crystal; space group; system; method; remark; result
Si2N2O; Cmc21; B on Si's site next to F on O's site, charge 0, atom: Si with 1 F at 1.61 Å and 3 N at 1.70 to 1.71 Å, 1.6 Å from the defect; HSE06 ΔSCF on r2SCAN geometries; "such values missed their lab check; the frozen core may make Si's shifts 10 to 20% too large"; core-level Si 2p binding-energy shift (relative to the perfect crystal) 0.27 eV
adsorbed TaCl5 on clean RuAl(110); -; coverage 1.00 × 10¹⁴ cm⁻², molecular state; rev-vdW-DF2; at best metastable, as a reacted form is lower in r2SCAN+rVV10; shortest bond from adsorbate Ta to surface Al 2.63 Å
F adsorbed at 4.0 nm⁻² on Ru(0001) bearing a 0.25 ML (2×2) adlayer of hcp-site O; -; reaction HF(g) → F(surface) + 1/2 H2(g), 1.01 nm² supercell; RPBE//r2SCAN+rVV10; r2SCAN+rVV10 missed its lab check; mean reaction energy (from zero up to this coverage) 0.04 eV
H interstitial near the m-HfO2(001)/a-SiO2 interface; -; 1.6 Å inside a-SiO2 from interface 1, coordinated by 1 O (q = +1) or 1 Si (q = -1); HSE06; "one site in one model; a metastable level; includes a wider rearrangement of the stack; the H stays a proton, with its electrons on the stack's own atoms; this method missed its lab check"; "transition level above valence band of amorphous SiO2 (0/-1) 3.72 eV; transition level below conduction band of amorphous SiO2 (0/-1) 3.76 eV"
gaseous Ti(OMe)4(C2H4); -; -; PBE0-D3(BJ); -; "shortest Ti-O distance (centre to ligand) 1.789 Å; longest Ti-O distance (centre to ligand) 1.800 Å; shortest Ti-C distance (centre to ligand) 3.994 Å; longest Ti-C distance (centre to ligand) 4.063 Å; intrinsic atomic orbital charge on the central Ti 1.50 e; Bader charge on the central Ti 2.32 e"
amorphous indium gallium zinc oxide with an atomic ratio of In:Ga:Zn = 2:1:2; -; "O atom (bonded to 1 In and 2 Zn; to 1 In, 1 Ga and 2 Zn without the defect; 3.40 Å from the defect) at interstitial H (charge +1; as a hydroxyl; nearest metals Ga at 2.4 Å, In at 2.4 Å, In at 2.7 Å, Zn at 2.8 Å and Zn at 3.0 Å)"; LAK on r2SCAN geometries; "such values missed their lab check; a learned potential made the glass"; quadrupole coupling C_Q of ¹⁷O 3.77 MHz
freestanding ZrO2 membrane with (111) faces and 5 cation layers, derived from the monoclinic P21/c polymorph; -; 4 × (O → 2 F) per face per cell, cell area 49 Å²; r2SCAN+rVV10; "not checked against measurements; the k-mesh can miss a band edge"; "ionisation energy (mean of both faces) 9.83 eV; electron affinity (mean of both faces) 5.54 eV; calculated band gap (counting any surface states) 4.3 eV"
gas-phase reaction AlCl2(OiPr) → AlCl2(OH) + propene; -; -; transition-state theory on CCSD(T)//PBE0-D3(BJ); not checked against measurements; "log10 of the high-pressure rate constant in s⁻¹ (200 °C) -14.3; log10 of the high-pressure rate constant in s⁻¹ (300 °C) -9.3; log10 of the high-pressure rate constant in s⁻¹ (400 °C) -5.8"
amorphous Ti42Si8N50 with one added Mo atom; -; initial guess: largest voids, structure relaxed, mean across sites; PBEsol on r2SCAN geometries; "the same calculation in r2SCAN missed its lab check; a learned potential made the glass; other atoms move most in some hops; single hops understate the barrier to diffusion"; "barrier of the easiest single hop 1.34 eV; solution energy at the easiest hop's saddle (against bulk Mo) 1.75 eV"
reaction GaS(g) → Ga(g) + S(g); -; -; PBE0-D3(BJ)//ωB97X-D3(BJ); not checked against measurements; bond dissociation energy at 0 K 3.61 eV
amorphous Nb2O5 network; -; reaction Nb-O + H2O → Nb-OH + H-O of one molecule with one Nb-O bond, site selected as typical, Nb–O distance 2.05 Å, first shell of 7 O for the attacked Nb and 2 Nb for the leaving O, Nb–O–Nb = 110°; PBE0-D3(BJ) on r2SCAN+rVV10 geometries; "barely checked against measurements; a learned potential made the glass; other bonds change too; probably about 0.2 eV too low, to judge by coupled cluster on molecules; the search is unsure in glasses with a metal; includes the molecule's move from another atom, where it may react more easily; the attacked bond doesn't fully break"; activation barrier (from the molecule's lowest state beside the bond) 1.55 eV
TiN(100) (clean surface); -; "reaction Ru(EtCp)2 → C14H17Ru* + H* (by C-H scission, on the surface's metal atoms; Ru(EtCp)2 = bis(ethylcyclopentadienyl)ruthenium) at a full inhibitor layer of hexamethyldisilazane (bound by SiMe3(NHSiMe3) → Si2C6H18N* + ½ H2; 1.7 per nm²), less one molecule per cell,, surface cell area 1.78 nm²"; rev-vdW-DF2//r2SCAN+rVV10; "not checked against measurements; its electronic state is in doubt; other bonds change too"; reaction energy (from the separated reactants to the adsorbed products) -0.09 eV
vacuum-separated Hf0.5Zr0.5O2 (001) slab containing 4 cation planes and constructed from the non-centrosymmetric orthorhombic structure (space group Pca2_1); -; clean slab, c as the polar axis, Hf layers alternating with Zr layers, sides named by the initial, as-cut polarization; PBEsol on r2SCAN+rVV10 geometries; "not checked against measurements; the film left that phase as it relaxed, and what it became depends on the search"; "excess energy per surface area (mean of both faces, relative to the crystal) 1.456 J/m²; energy relative to the bulk monoclinic (P21/c) phase 656.5 meV per cation; vacuum level at the polarization's positive face minus that at its negative face 0.00 eV"
aqueous cleavage of the Al-N bond of [Al(OH)3-NH2]⁻ (a cluster model of AlN in an alkali) by HF with H3O⁺; -; extra explicit H2O: 3, etchant: 1 mol/L, preassociated, pathway: metal binds incoming ligand first; ωB97M-V/C-PCM//B3LYP-D4; "this method missed its lab check; the change with temperature is unreliable; the metal has fewer neighbors than in many solids, so may react far more easily than its film; the metal may hold too few waters; ωB97M-V's barriers on metals are below measured ones"; log10 of the Eyring rate per bond in s⁻¹ (80 °C, 1 mol/L of preassociated etchant) 9.5
N(CH3)2 adlayer on the Si-terminated ZrSi2(021) surface (c < a < b); -; supercell area of 0.92 nm²; RPBE//rev-vdW-DF2; "not checked against measurements; the surface itself rearranges; a forced packing, past saturation; may be far too high, as forms that rebuild the surface were set aside"; mean formation energy per adsorbate (7.6 per nm², against CH4(g), NH3(g) and H2(g)) 3.98 eV
Mo(110) (clean surface); -; "reaction HfCp2Cl2 → C10H9Cl2Hf* + H* (by C-H scission; HfCp2Cl2 = dichlorobis(cyclopentadienyl)hafnium), 1.12 nm² supercell, gas pressure 10 Pa"; transition-state theory on rev-vdW-DF2//r2SCAN+rVV10; "this method missed its lab check on sticking probabilities; from a constrained structure, not a true saddle; with estimated vibrations"; "log10 of the net rate per site in s⁻¹, ignoring competing reactions (150 °C) 4.1; log10 of the net rate per site in s⁻¹, ignoring competing reactions (250 °C) 4.1; log10 of the net rate per site in s⁻¹, ignoring competing reactions (350 °C) 4.0; log10 of the net rate per site in s⁻¹, ignoring competing reactions (450 °C) 4.0"
gas-phase reaction AlMe(OH)2 → AlMe(OH) + OH; -; -; a collision-limit estimate on ωB97M-V//PBE0-D3(BJ); not checked against measurements; "log10 of an upper bound on the high-pressure rate constant in s⁻¹ (200 °C) -42.1; log10 of an upper bound on the high-pressure rate constant in s⁻¹ (300 °C) -31.6; log10 of an upper bound on the high-pressure rate constant in s⁻¹ (400 °C) -24.3"
Ge-doped tetragonal ZrO2 (P42/nmc) with 6.25% of the cation sites substituted; -; film constrained in plane to the (111) net of the polar phase, biaxially strained by -3%, own lowest-energy orientation, alloy modeled by one Zr30Ge2O64 SQS; r2SCAN+rVV10; "not checked against measurements; the tetragonal cell is distorted, and is tetragonal only on average"; "shortest edge of the pseudocubic cell 5.055 Å; middle edge of the pseudocubic cell 5.063 Å; longest edge of the pseudocubic cell 5.249 Å"
gas-phase EI fragmentation pathway GaHBr2 + e⁻ → GaHBr + Br⁺ + 2e⁻; -; -; ωB97M-V//ωB97X-D3(BJ); not checked against measurements; thermochemical threshold energy at 0 K 15.35 eV
the gas-phase reaction IrCp(chd) + NH3 → Ir(NH2)(chd) + CpH; -; chd: 1,3-cyclohexadiene; transition-state theory on PBE0-D3(BJ); "not checked against measurements; the saddle lies below the separated products; the barrier from the reactants' complex may be much higher"; "log10 of the rate per molecule in s⁻¹ under 100 Pa of the co-reactant (200 °C) -14.3; log10 of the rate per molecule in s⁻¹ under 100 Pa of the co-reactant (300 °C) -11.4; log10 of the rate per molecule in s⁻¹ under 100 Pa of the co-reactant (400 °C) -9.4"
an isolated pair of neutral Be and W atoms; -; lowest electronic state found, head-on collision, by centre-of-mass energy; scalar-relativistic r2SCAN; "not checked against measurements; lacks spin-orbit coupling, which matters here"; "distance of closest approach (at 1 eV) 1.740 Å; distance of closest approach (at 3 eV) 1.562 Å; distance of closest approach (at 10 eV) 1.297 Å; distance of closest approach (at 30 eV) 1.041 Å; distance of closest approach (at 100 eV) 0.791 Å"
the gas-phase reaction ZrCl2(OiPr)2 → ZrCl2(OiPr) + OiPr; -; -; ωB97M-V//PBE0-D3(BJ); not checked against measurements; "bond dissociation enthalpy at 298 K 486.8 kJ/mol; Gibbs energy of reaction at 298 K and 1 bar 429 kJ/mol; Gibbs energy of reaction at 500 K and 1 bar 387 kJ/mol; Gibbs energy of reaction at 700 K and 1 bar 345 kJ/mol"
4H-SiC; P63mc; In on Si's site, 4H polytype, hexagonal (h) Si site, charge -1; r²SCAN; -; "distance from In to C (the 4 nearest C) 2.12 Å; stretching force constant between In and C (the 4 nearest C) 10.7 eV/Å²"
CoCp2 adsorbed on bare AlN(10-10); -; coverage 1.08 per nm², reacted: split into CoC10H8 (on Al and N) and 2 × H (on N), 3 Co-C and 2 C-H bonds opened; RPBE-D3//r2SCAN+rVV10; "not checked against measurements; other products may be lower"; reactive adsorption energy from the gas (negative if exothermic) -3.10 eV